Q: What does PET-OMat-S (machine-learned potential) give for rhombohedral thallium bismuth sulfide [R3̄m]?
A: The lowest q = 0 optical phonon frequency ν_opt (minus sign if imaginary) is 37.33 cm-1.